Task: estimate the r2SCAN result for a dilute Mn dopant in H-phase Ti<sub>2</sub>AlC (remark: it replaces Al; with a chemical potential of -0.83 eV for the replaced atom).
Answer: heat of solution from its element 0.51 eV